Computed values

* bare Pt(111) surface relative to amorphous HfO<sub>2</sub> with 6.7 OH nm⁻², initial uptake of MoO2Cl2 after the inhibitor (dimethylamino)trimethylsilane (100 Pa; a layer with a one-molecule gap in each cell wherever it stays), under 10 Pa of precursor: transition-state theory on optB88-vdW//r2SCAN+rVV10 (no better than guessing on published processes) (remark: r2SCAN+rVV10 missed its lab check on sticking probabilities; first steps on ideal surfaces, not a film's selectivity; one patch of a glass that a learned potential made; this approach missed its lab check on selectivity; uptake on Pt(111) may be too high) log10 of the uptake rate on Pt(111) over that on HfO2 (250 °C) -0.9